First-principles data

Within HSE06, K2TeSe2 in Cmc21 is found to have a computed minimum direct band gap of 1.47 eV.